Calculated properties

binary-encounter-Bethe (BEB) theory on G0W0 levels//ωB97X-D3(BJ) gives gaseous AsPhCl2 (name: dichloro(phenyl)arsine) (remark: not checked against measurements) an electron-impact TICS at 10 eV of 0.110 Å², an electron-impact TICS at 12 eV of 1.19 Å², an electron-impact TICS at 15 eV of 4.23 Å², an electron-impact TICS at 20 eV of 9.82 Å², an electron-impact TICS at 30 eV of 17.6 Å² and an electron-impact TICS at 50 eV of 23.5 Å².
r2SCAN+rVV10//rev-vdW-DF2 gives the reaction Hf(cyclo[CCHCHCHCH])Cp(NH)Cl* → HfCp(NH)Cl* + cyclo[CCHCHCHCH]* on Hf/N-terminated HfN(100) (remark: this method puts whole depositions too far uphill) a ΔE_rxn (species adsorbed separately) of 0.22 eV.
r2SCAN on r2SCAN+rVV10 geometries predicts that a surface O atom (bonded to 2 H and 2 La; donating 2 H bonds to O; 0.2 Å above the adsorbate-free surface's top heavy atom) beside reacted SiH2I2 (split into H2ISi (on O) and I (on La)) on hydroxylated hexagonal La2O3(0001) with a surface OH concentration of 10.0 × 10¹⁴ cm⁻² (coverage 0.83 per nm²) (remark: one of several forms of this termination; the surface is metastable, as it has a lower form; other products may be lower; a little less sure, as it converged slowly) has a Bader charge on core-ionised O, counting the hole's positive charge of -0.87 e.
PBEsol ΔSCF on r2SCAN+rVV10 geometries gives a surface Zn atom (bonded to 3 O, and to Cl of the adsorbate; 1.3 Å below the adsorbate-free surface's top heavy atom) beside the adsorbed product of the step O-H* + GaCl3 → O-GaCl2* + HCl on hydroxylated w-ZnO(0001) with a bridging OH coverage of 5.6 nm⁻² (coverage 0.92 per nm²) (remark: its lab check passed, but had no case like this; the slab has an unscreened polarization field; the slab's own field lowers the top's lines by roughly 0.2 eV against the substrate's; the product may have lower forms) a ΔBE(Zn 2p3/2) vs. the substrate peak of 0.54 eV.
hybrid DFT (HSE06) gives F on O's site in amorphous Ga-Zn oxide (Ga:Zn = 1:1) (at an O site originally bonded to Ga at 1.85 Å, Ga at 1.89 Å, Zn at 2.12 Å, Zn at 2.25 Å) (remark: a learned potential made the glass; not checked against measurements; one site in one model) a reaction energy Er for occupying the vacant O site from ½F2 (charge state going from 0 to +1, electron chemical potential at the CBM, negative if downhill) of -4.00 eV and a reaction energy Er for occupying the vacant O site from ½F2 (charge state going from +2 to +1, electron chemical potential at the CBM, negative if downhill) of -5.03 eV.
PBE0-D3(BJ)/SMD//B3LYP-D4 predicts that the aqueous SiH(GeH3)(OH)-GeH3 + NH2O⁻ reaction (Si–Ge cleavage, SiGe cluster model) (3 further explicit waters, etchant at 1 mol/L, associative path) (remark: this method missed its lab check) has a free energy of the pre-reaction complex with respect to the isolated reactants at 25 °C of -26.3 kJ mol⁻¹, an activation free energy ΔG‡ from the isolated reactants to TS1 at 25 °C (H transfer with formation of the Si-O bond) of 16.5 kJ mol⁻¹, a Gibbs free energy of the first intermediate (adduct) relative to the separated reactants at 25 °C of -7.9 kJ mol⁻¹, a relative free energy of TS2 at 25 °C (Si-Ge cleavage, separated reactants taken as zero) of 0.7 kJ mol⁻¹, a Gibbs free energy of the second intermediate (bond cleaved, new group on the central atom) relative to the separated reactants at 25 °C of -17.0 kJ mol⁻¹ and a ΔG‡ for H transfer via TS3 measured from the separated reactants at 25 °C of -9.2 kJ mol⁻¹.
DFT (LDA) gives rutile TiO2 with 1 Nd for Ti and 1 interstitial H in 16 formula units (lowest arrangement found, stress-free, space group P1, the ideal rutile cell's axes a ≤ b, single domain at 0 K and fixed strain) (remark: the same calculation in r2SCAN+rVV10 missed its lab check; the rutile cell is partly reconstructed; the rutile cell can't hold a distortion that may lower it; seems to include a switch that may be irreversible; the cell is polar, so this may be a frozen ferroelectric's response; undoped rutile TiO2 comes out much too soft) an εr along c between E = −1 and +1 MV/cm of 232, an induced dipole moment per unit volume at 1 MV/cm along +c or −c, whichever is dielectrically stiffer of 14.24 μC/cm2, a dielectric energy density at 1 MV/cm along the stiffer of the ±c directions of 6.64 J/cm³, a field-induced polarization at 1 MV/cm along c (softer field polarity) of 26.59 μC/cm2 and a volumetric energy density stored on charging to 1 MV/cm along c with the softer bias polarity of 12.22 J/cm³.
PBEsol on r2SCAN geometries predicts that interstitial Ni in NbC (space group Fm-3m) (remark: not checked against measurements; the ideal crystal is unstable in this method) has a solution energy of Ni relative to bulk Ni of 3.83 eV.
rev-vdW-DF2 gives CH3CH(CH3)NCHCNC(CH3)CH3(ads) on CoSi2(110) with Co/Si termination a minimum bond length from adsorbed-species carbon to surface silicon of 2.02 Å, a minimum bond length from adsorbed-species nitrogen to surface silicon of 1.81 Å, a minimum bond length from adsorbed-species carbon to surface cobalt of 1.93 Å, a longest C-C bond length in the adsorbate of 1.53 Å and a maximum C-N bond length within the adsorbate of 1.48 Å.
G0W0@ωB97X-D3(BJ)//ωB97X-D3(BJ) gives gaseous C2F5Br (name: bromopentafluoroethane) (remark: not checked against measurements) an EB of occupied level 15 (numbered from the HOMO, degenerate levels grouped) of 39.1 eV and an EB of occupied level 17 (numbered from the HOMO, degenerate levels grouped) of 40.9 eV.
RPBE//r2SCAN+rVV10 gives the reaction Ge-H* + MgCp2 → Ge-Mg(C5H5)* + CpH (ligand exchange on a hydrogen-ended surface) on Ge(100)-(2×1)-H with singly H-terminated dimer atoms (1.28 nm² cell) (remark: not checked against measurements) a ΔE‡ (from the adsorbed state) of 1.22 eV, a transition state energy with respect to the isolated reactants of 1.60 eV, an activation energy of the reverse reaction starting from the adsorbed products of 0.84 eV and an effective energy barrier including the desorption step (largest climb from any state to any later state) of 1.60 eV.
ωB97X-D3(BJ) predicts that gaseous CoH(SiH3)2(PF3)3 has a magnitude of the dipole moment of 0.83 D.